First-principles data

According to LDA, the α-PbO<sub>2</sub>-type polymorph of TiO<sub>2</sub> with 2 substitutional Dy (Ti site) and 1 O vacancy per 8 TiO<sub>2</sub> units (most stable configuration found, fully relaxed cell) (remark: the same calculation in r2SCAN+rVV10 missed its lab check; the α-PbO2-type cell is probably only metastable; the α-PbO2-type cell is partly reconstructed; these methods wrongly put other TiO2 phases below rutile; the α-PbO2-type cell's phonons weren't tested) has a relative energy (rutile = 0) of -142.7 meV per formula unit.